DFT results

ScTe (space group Fm-3m) | r2SCAN+rVV10 | shear modulus: 34 GPa | Young's modulus: 87 GPa
SrNdGaGeO6 (space group No. 2) | r2SCAN meta-GGA | shear modulus: 90 GPa
Heusler alloy Ru2TiGe | r2SCAN meta-GGA | shear modulus: 133 GPa | Young's modulus: 339 GPa
Sc4SnSb3 (space group No. 221) | r2SCAN+rVV10 | shear modulus: 32 GPa | Young's modulus: 84 GPa
BaYAlTiO6 (space group No. 8) | r2SCAN meta-GGA | shear modulus: 87 GPa | Young's modulus: 219 GPa
ScGaNb2O8 (space group No. 3) | r2SCAN meta-GGA | shear modulus: 72 GPa | Young's modulus: 192 GPa
Ca7LaPt2 (space group No. 5) | r2SCAN meta-GGA | shear modulus: 12 GPa | Young's modulus: 30 GPa
Fe3CoSi4 (space group No. 146) | r2SCAN meta-GGA | shear modulus: 121 GPa | Young's modulus: 308 GPa
HfTiBe2Si2 (space group No. 164) | r2SCAN meta-GGA | shear modulus: 118 GPa | Young's modulus: 280 GPa
Bi3Re3O11 (space group No. 201) | r2SCAN meta-GGA | shear modulus: 78 GPa | Young's modulus: 201 GPa
Ag2HgSiTe4 (space group No. 7) | r2SCAN meta-GGA | shear modulus: 15 GPa | Young's modulus: 39 GPa
cubic titanium pyrophosphate (space group No. 205) | r2SCAN meta-GGA | shear modulus: 58 GPa | Young's modulus: 152 GPa